## gas-phase conversion of Al(CH₃)₂(OH) to Al(CH₃)(OH)₂ via protonolysis by H₂O with release of CH₄
transition-state theory with Eckart tunneling on ωB97M-V//ωB97X-D3(BJ) results
remark: this method missed its lab check on rates; overstated, as the saddle lies below the reactants
base-10 logarithm of the high-pressure-limit probability of reaction per collision at 100 °C: -3.9
base-10 logarithm of the high-pressure-limit probability of reaction per collision at 200 °C: -4.0
base-10 logarithm of the high-pressure-limit probability of reaction per collision at 300 °C: -4.1
base-10 logarithm of the high-pressure-limit probability of reaction per collision at 400 °C: -4.1

## β-gallia, vacancy-tin pair (VO–SnGa), occupying the Ga(6 O, mean 2.00 Å) and O(4 Ga, mean 2.01 Å) sites, net magnetization 1 μB in charge state +2 and 0 μB in charge state +1, metastable configuration in charge states +2 and +1
DD-r2SCAN results
remark: one charge is never the lowest (negative U); the pair isn't bound at some charges; the host also self-traps holes; such barriers missed their lab check, and real ones can be far lower
classical activation energy for hole capture at charge +1, from the CC diagram: 0.76 eV
Marcus barrier height for hole trapping at the defect with charge +1: 0.73 eV

## reaction SiH₂Cl₂* → SiH₂Cl* + Cl* on Si-terminated NiSi₂(111) precovered with 1.7 PF₃ per nm², 1.15 nm² surface supercell
optB88-vdW//rev-vdW-DF2 results
remark: the same calculation in rev-vdW-DF2 missed its lab check on clean surfaces' barriers; any barrier to entering the layer is left out; only an estimate, as no saddle converged
saddle-point energy with respect to the gaseous reactant: -0.02 eV

## ZrSi2 (space group Cmcm), free-standing 1.1 nm thick (001) film, 6 atomic layers
PBEsol on rescaled r2SCAN geometries results
remark: not checked against measurements
E − E_bulk per atom at 0 K: 0.321 eV/atom
energy relative to bulk, normalised to the nominal surface area (T = 0 K): 1.71 J m-2

## aqueous-phase Si-C oxidation of Si(OH)F₂-CH₂SiH₃ (cluster model of either SiC or SiCO) by HO₂⁻, explicit solvation by 3 extra waters, 1 molar etchant, oxidation in more than one elementary step
PBE0-D3(BJ)/SMD//B3LYP-D4 results
remark: this method missed its lab check; the change with temperature is unreliable; B3LYP-D4 and ωB97M-V disagree, so the saddle may be misplaced
log10 of the per-bond transition state theory rate in s⁻¹ at 80 °C in 1 M etchant: -1.7

## oxygen interstitial (O_i) in a-In-Ga-Zn-O with In:Ga:Zn = 2:1:2, averaged over sites
DD-PBE0 results
remark: a learned potential made the glass; not checked against measurements; it may sooner change its charge at most sites; a lower hop is often missed
lowest single-hop barrier (charge 0, the O-O bond passes to another pair of O): 1.47 eV

## gaseous SnCl4(thf), name: tetrachloro(tetrahydrofuran)tin
G0W0@ωB97X-D3(BJ)//ωB97X-D3(BJ) results
remark: not checked against measurements
BE of occupied level 8 (levels counted from the highest, degeneracies grouped): 13.2 eV
BE of occupied level 9 (levels counted from the highest, degeneracies grouped): 13.6 eV
BE of occupied level 10 (levels counted from the highest, degeneracies grouped): 13.8 eV
BE of occupied level 11 (levels counted from the highest, degeneracies grouped): 14.2 eV
BE of occupied level 12 (levels counted from the highest, degeneracies grouped): 15.2 eV
BE of occupied level 13 (levels counted from the highest, degeneracies grouped): 16.0 eV

## NH₃* dissociation to NH₂* and H* on the PhEt-covered Mo(321) surface (1.2 PhEt/nm²), 1.67 nm² cell, PhEt: ethylbenzene
RPBE//rev-vdW-DF2 results
remark: the clean surface's cell may differ in width
transition-state destabilisation relative to the clean surface, both energies referenced to the gas (positive = less stable): 0.23 eV

## Si(100)-(2×1) with the dangling bond of each dimer atom saturated by H, band of the bend of CH bonded to two C (the 6th highest in wavenumber of 7 such; one mode per cell) at the reacting site after the step Si-H* + CoCp2 → Si-C5H5* + CoH(C5H5), 1.2 nm² supercell
GGA-PBEsol results
remark: the product may have lower forms
ν̃_harm: 742 cm⁻¹

## MoBr₃ adsorbed on the Si-terminated (101̄1) surface of hexagonal MoSi₂
rev-vdW-DF2 results
remark: this method missed its lab check on binding energies; the surface itself rearranges; some starts fell apart, so it may be short-lived
G_ads (harmonic), 10 Pa, 200 °C: -2.57 eV
G_ads (harmonic), 10 Pa, 300 °C: -2.26 eV
G_ads (harmonic), 10 Pa, 400 °C: -1.97 eV

## Si-H bond oxidation by aqueous peracetic acid (Si cluster model SiH₂(SiH₃)-H), +3 explicit H2O, 1 M etchant, 1-step oxidation
r2SCAN-D4/SMD//B3LYP-D4 results
remark: this method missed its lab check; another saddle is lower in this method
Gibbs energy of activation at 25 °C taken as the largest increase from the reactants or any preceding minimum: 94.4 kJ/mol
log10 of the per-bond transition state theory rate in s⁻¹ at 25 °C in 1 M etchant: -3.7

## the reaction AlH(CH3)2* → Al(CH3)2* + H* on Al/Sc-terminated Al3Sc(111) precovered with 4.3 N(CH3)2 per nm², 1.16 nm² cell
harmonic transition-state theory on optB88-vdW//rev-vdW-DF2 results
remark: the same calculation in rev-vdW-DF2 missed its lab check on clean surfaces' barriers; any barrier to entering the layer is left out
log10(s_r) at 300 °C, with s_r the reactive sticking coefficient without blocking by the layer: 0.0

## formation of AlF₂* and CH₃CH(CH₂)CH₃* from Al(CH₃CH(CH₂)CH₃)F₂* on the Ni₂Al₃(101̄1) surface terminated by aluminum
RPBE//rev-vdW-DF2 results
forward activation barrier from the adsorbed reactant: 0.78 eV
saddle-point energy with respect to the gaseous reactant: -0.88 eV

## hydroxylated α-cristobalite SiO₂(101) (single silanols, 4.9 OH/nm²), band of the O-H stretch of weakly hydrogen-bonded OH bonded to Si (2 modes per cell) at the reacting site after the step Ta-O-H* + HfCl4 → Ta-O-HfCl3* + HCl (earlier: TaCl5 binds at O-H and loses Cl as HCl, then H2O replaces the grafted group's Cl with OH, releasing HCl (four times)), 1.6 nm² supercell
rev-vdW-DF2 results
remark: the product may have lower forms
average bond length for the stretching mode: 0.979 angstrom

## HCOO(ads) → HCO(ads) + O(ads) on the Pt(111) surface
harmonic transition-state theory on rev-vdW-DF2 results
remark: this method missed its lab check on barriers
log10 of the forward rate constant in s⁻¹ at 200 °C: -3.4
log10 of the forward rate constant in s⁻¹ at 300 °C: -0.6
log10 of the forward rate constant in s⁻¹ at 400 °C: 1.4
log10 k_b (s⁻¹ per site, unit coverages) at 300 °C: 4.5

## Se vacancy filled by OH₂ in a freestanding 2H-WSe₂ monolayer
dielectric-dependent range-separated hybrid r2SCAN results
remark: the same atoms are lower as another defect; such values missed their lab check
ε(+1/0) − E_v: 0.74 eV
E_c − ε(+1/0): 1.84 eV
position of the +1/0 defect transition level relative to E_vac: -5.03 eV

## O vacancy with 2 N in place of 2 O beside it near the interface of amorphous Al2O3 on monolayer MoS2, 1.5 Å into the a-Al₂O₃ from interface 1
HSE06+D3(BJ) results
remark: one site in one model; its depth differs with its charge
M_tot (spin) for charge state +3: 1 μ_B
peak single-atom spin from Hirshfeld population analysis, on N, in the +3 charge state: 0.66 μ_B

## wurtzite aluminum nitride, sulfur-carbon pair (SN–CN), charge 0, atom: C with 4 Al at 1.87 to 1.89 Å, part of the defect
r2SCAN ΔSCF results
remark: such values missed their lab check
C 1s core-level binding energy shift relative to substitutional C on the N site in charge state -1: 0.58 eV
initial-state component of the C 1s XPS chemical shift, referenced to carbon substituting for nitrogen in the -1 charge state: 0.59 eV
final-state component of the C 1s CLS (vs. C_N with q = -1): -0.01 eV

## O₂Si-back-bonded Si dangling bond near the SiO₂/Si(111) interface, 1.4 Å into the amorphous SiO2 from interface 1, total charge 0, reaction: Si• + NH3 → Si-NH2 + H
r2SCAN+rVV10 results
remark: one path at one site in one model; the bonds that change differ from those named; the released atom ends up bonded, not free; only one step of a longer route, starting from an intermediate; not checked against measurements
energy of the transition state with respect to the neutral dangling bond plus free NH₃: -0.77 eV

## gas-phase conversion of SiH₂ClNH₂ to SiH₂(NH₂)₂ via protonolysis by NH₃ with release of HCl
transition-state theory with Eckart tunneling on r2SCAN-D4//ωB97X-D3(BJ) results
remark: the same calculation in ωB97M-V missed its lab check on rates
log10 k at 100 °C (high-pressure limit, k in cm³ molecule⁻¹ s⁻¹): -18.3
log10 k at 200 °C (high-pressure limit, k in cm³ molecule⁻¹ s⁻¹): -17.3
log10 k at 300 °C (high-pressure limit, k in cm³ molecule⁻¹ s⁻¹): -16.6
log10 k at 400 °C (high-pressure limit, k in cm³ molecule⁻¹ s⁻¹): -16.1

## layered hexagonal (held flat) GaN with Mg on 8.33% of the cation sites and Ta on 4.17% of the cation sites, stress-free, one quasi-random Ga42Mg4Ta2N48 cell
LDA results
remark: not checked against measurements
E − E_wz: 384.0 meV per formula unit

## reaction NH₃* + F* → NH₂* + HF* on Ir(211) precovered with 12.8 F per nm², 1.09 nm² surface supercell
optB88-vdW//rev-vdW-DF2 results
remark: the same calculation in rev-vdW-DF2 missed its lab check on clean surfaces' barriers; it binds differently on the clean surface
transition-state destabilisation relative to the clean surface, both energies referenced to the gas (positive = less stable): 0.56 eV

## reaction Co(Me-amd)2* → Co(CH3NC(CH2)NCH3)(Me-amd)* + H* on Si-terminated CoSi2(111) precovered with 8.1 H per nm², 1.49 nm² cell, Me-amd: N,N'-dimethylacetamidinate
harmonic transition-state theory on rev-vdW-DF2 results
remark: this method missed its lab check on clean surfaces' barriers; the layer has a lower arrangement that the search missed; may be too fast, as any rise to the separated fragments isn't counted
log10(s_r) at 300 °C, with s_r the reactive sticking coefficient without blocking by the layer: 0.0

## fluorinated monoclinic HfO2(-111), with 18.3 F per nm², recoil ejection of HfF5 from the surface, kick along the outward normal to the group HfF5 as a whole with ligands that it shared with its neighbours, which has 3 Hf-O and 7 F-Hf bonds to the surface and whose Hf lies 1.78 Å below the highest atom, 1.31 nm² cell at 0 K
RPBE on r2SCAN geometries results
remark: not checked against measurements
energy cost of removing a neutral HfF₅ group with both fragment and surface held rigid: 14.98 eV